DFT results

cubic Y2O3 [Ia-3], Ge on Y's site next to Zr on Y's site, charge +1, spin 1/2, on the Y site with 6 O at a mean 2.28 Å and the Y site with 6 O at a mean 2.28 Å, about C1 symmetry, nucleus: Ge with 3 O at 1.84 to 1.90 Å, part of the defect and with the most spin by DD-PBE0 on HSE06 geometries (remark: this charge is never the stable one) -> ⁷³Ge NQCC (eQV_zz/h) -18.5 MHz, N↑ − N↓ in the atom's Voronoi cell 0.482 electrons